monoclinic ordered Hf0.5Zr0.5S2 [Pc, No. 7] was studied in HSE03 (remark: doubtful: it includes the strain energy of another functional's geometry), where its energy relative to the composition-weighted average of ZrS2 and HfS2 in their Pca21 forms equals 0.130 meV atom⁻¹.